According to r2SCAN, PdPt2SbTe (P21/m) has a mean distance from the Sb site to its 7 nearest neighbours of 2.771 Å.

According to TASK, tetragonal Zn<sub>2</sub>Pb<sub>3</sub>S<sub>5</sub> (#139) has a computed band gap of 1.7 eV.